Calculated properties

r2SCAN+rVV10 predicts that C4Br4S3 (P-1, no. 2) (remark: doubtful) has a harmonic average of the effective mass of holes over crystal directions of 2.750 mₑ. DFT-PBEsol predicts that ordered Ta0.5Nb0.5C (C2/m, no. 12) has a near-Fermi-level density of states (DOS, window half-width ≈ 0.2 eV) of 0.430 states/eV per atom. DFT-r2SCAN gives Y9Al3SO2 (P-3m1) (+0.75% uniaxial strain along [0001]) a V/N of 22.9 Å^3/atom. DFT-PBEsol predicts that BaSr2Ti3O9 (P4/mmm, no. 123) (biaxially strained by +1% in the (100) plane) has a strain energy of 2.516 meV per atom and a mean in-plane normal stress in the tension-positive convention of 3.548 GPa. DFT-r2SCAN predicts that Ti6Al3C2N (P6322, no. 182) (biaxially strained by +0.75% in the (0001) plane) has a V/N of 13.8 Å^3/atom. DFT-PBEsol gives LaPbO2Br (I4mm, no. 107) a CBM effective mass of 0.43 mₑ. LAK predicts that pyrochlore calcium pyrotantalate has a calculated direct band gap of 2.951 eV. TM predicts that Rh3Pt4 (Immm, no. 71) (uniaxially strained by +2.4% along [001]) has a near-Fermi-level density of states (DOS, window half-width ≈ 0.2 eV) of 1.793 states/eV per atom.